SnMg2Br6, 2D form, -0.8% biaxial strain in its plane; PBE; strain-induced change in total energy: 0.681 meV atom⁻¹; average in-plane stress (tensile positive): -0.293 N/m
Zn3MgO4 (space group P3m1), -1% uniaxial strain along [0001]; PBE; strain-induced change in total energy: 0.544 meV atom⁻¹; σ_uniaxial (tensile > 0): -1.271 GPa
Zr2HfN3 (space group C2/m), +4.5% shear strain between [100] and [010]; PET-OMat-S (machine-learned potential); strain-induced change in total energy: 10.01 meV atom⁻¹; shearing stress (τ): 6.040 GPa
6H-TiBaO3, -2% biaxial strain in the (0001) plane; MACE-MPA-0 (machine-learned potential); strain-induced change in total energy: 10.54 meV atom⁻¹; mean in-plane stress (negative in compression): -6.446 GPa
ZnMgO2 (space group I-42d), -1% biaxial strain in the (100) plane; rigid-ion Morse (force field); strain-induced change in total energy: 0.549 meV atom⁻¹; mean in-plane stress (negative in compression): -0.763 GPa
PtIrReV (space group Pmm2), -4.5% biaxial strain in the (001) plane, other dimensions held; PET-MAD-S 1.6 (machine-learned potential); strain-induced change in total energy: 139.4 meV atom⁻¹; mean in-plane stress (negative in compression): -41.69 GPa
AlGa2As3 (space group P3m1), -2.4% biaxial strain in the (10-10) plane; PET-OMAD-S (machine-learned potential); strain-induced change in total energy: 11.13 meV atom⁻¹; mean in-plane stress (negative in compression): -3.322 GPa
AlInCdO4 (space group R3m), +1.6% biaxial strain in the (11-20) plane; MACE-MPA-0+D3(BJ) (machine-learned potential); strain-induced change in total energy: 4.753 meV atom⁻¹; mean in-plane stress (negative in compression): 3.834 GPa
SiO2 (space group P6222), -0.8% biaxial strain in the (10-10) plane; MACE-MPA-0 (machine-learned potential); strain-induced change in total energy: 1.208 meV atom⁻¹; mean in-plane stress (negative in compression): -1.728 GPa
SrNaP (space group P-62m), +0.5% biaxial strain in the (0001) plane; PET-MAD-S 1.6 (machine-learned potential); strain-induced change in total energy: 0.327 meV atom⁻¹; mean in-plane stress (negative in compression): 0.411 GPa
AlAs, +2.4% uniaxial strain along [001]; CHGNet 0.3.0 (machine-learned potential); strain-induced change in total energy: 0.602 meV atom⁻¹; σ_uniaxial (tensile > 0): 0.404 GPa
AlScO3 perovskite, +1.5% uniaxial strain along [001]; MACE-MPA-0 (machine-learned potential); strain-induced change in total energy: 1.955 meV atom⁻¹; σ_uniaxial (tensile > 0): 4.407 GPa
A-La2O3, +1.5% biaxial strain in the (10-10) plane; r2SCAN+D4; strain-induced change in total energy: 2.355 meV atom⁻¹; mean in-plane stress (negative in compression): 1.709 GPa
ZrHfO4 (space group Pmmn), +1% uniaxial strain along [010]; PET-OMAD-S (machine-learned potential); strain-induced change in total energy: 0.799 meV atom⁻¹; σ_uniaxial (tensile > 0): 2.374 GPa
Ga6PAs5 (space group Cm), -1.5% biaxial strain in the (001) plane; MACE-MPA-0+D3(BJ) (machine-learned potential); strain-induced change in total energy: 5.264 meV atom⁻¹; mean in-plane stress (negative in compression): -2.561 GPa
MoP (space group P-6m2), -1% biaxial strain in the (10-10) plane; PET-OMAD-S (machine-learned potential); strain-induced change in total energy: 3.570 meV atom⁻¹; mean in-plane stress (negative in compression): -3.996 GPa